Computed values

Cu at the Σ5 (210)[001] symmetric tilt grain boundary in fcc Al, most stable site, one solute atom per 0.89 nm²
functional: r2SCAN
d_min(Cu-Al) at the Cu solute: 2.43 angstrom
site volume of the Cu solute from Voronoi tessellation: 13.2 Å³

Cu substituting for Al at the Σ5 (210)[001] symmetric tilt grain boundary in L1_2-Al3Sc, energetically preferred site, 1.12 nm² of boundary area per solute atom
functional: r2SCAN
d_min(Cu-Al) at the Cu solute: 2.45 angstrom
d_min(Cu-Sc) at the Cu solute: 3.07 angstrom
site volume of the Cu solute from Voronoi tessellation: 17.2 Å³